Ni₅AuPt₄ (space group P4/mmm) was studied in r²SCAN, where its net spin moment equals 0.6 Bohr magnetons per atom.

Within HSE06, FeMnK₂C₆N₆ (space group Fm3̄m) is found to have a net spin moment of 0.3 Bohr magnetons per atom.

Pt₂Np (space group Fd3̄m) was studied in LDA, where its net spin moment equals 1.3 Bohr magnetons per atom.

FeHg2Al3Ga3 (space group P-62m) was studied in r²SCAN, where its net spin moment equals 0.2 Bohr magnetons per atom.

FeCs₂Se₂ (space group Ibam) was studied in HLE16, where its net spin moment equals 0.8 Bohr magnetons per atom.

Cu₂Pd₈Fe (space group C2/m) ((001) biaxial strain, ε∥ = +2%, ε⊥ = 0) was studied in HSE06, where its net spin moment equals 0.5 Bohr magnetons per atom.

Within PBEsol, FePt₂Co₂ (space group Imm2) is found to have a net spin moment of 1.4 Bohr magnetons per atom.

Within PBEsol, VWNb₂Se₈ (space group Cmmm) is found to have a net spin moment of 0.1 Bohr magnetons per atom.

Within HSEsol, Ni₄PdPt₂ (space group R3m) (FM ordering) is found to have a net spin moment of 0.6 Bohr magnetons per atom.

Cu₃Pt₂Co (space group Pmmm) (+0.5% equibiaxial strain in (001)) was studied in PBEsol, where its net spin moment equals 0.4 Bohr magnetons per atom.

Within PBEsol, Cu₃V (space group P6₃/mmc) (remark: not the ground state) is found to have a net spin moment of 0.4 Bohr magnetons per atom.

Within HSE06, Al₄Co₃ (space group I4/mmm) (+0.75% equibiaxial strain in (001)) is found to have a net spin moment of 0.5 Bohr magnetons per atom.